Simulation summary

Calculations on the reaction N-H* + MoO2Cl2 → N-MoO2Cl* + HCl at a full inhibitor layer of HCOOH (bound by HCOOH + NH2* → CHO2* + NH3; 4.3 per nm²), less one molecule per cell, on amorphous Si3N4 with surface densities of 4.3 NH2 and 4.3 NH per nm² (in-plane cell area 1.16 nm², pressure of the gas 10 Pa) with transition-state theory on optB88-vdW//r2SCAN+rVV10 (remark: not checked against measurements; its edge-sharing tetrahedra may be unusually reactive; one patch of a glass that a learned potential made; the slab has a lower form; with estimated vibrations) yield an Arrhenius activation energy Ea with the adsorbed state as initial state, T = 400 °C of 1.17 eV, a log10 of the surface reaction rate constant relative to the adsorbed state, k in s⁻¹, T = 400 °C of 4.5, a log kb (base 10, backward reaction, s⁻¹) at 400 °C of 7.0, an EA (Arrhenius) for volatile product desorption at 400 °C of 0.46 eV, a log10 k_des (k_des in s⁻¹) for the gaseous product at 400 °C of 11.2 and a log10 of the fraction of impinging molecules that react at 400 °C of -4.2.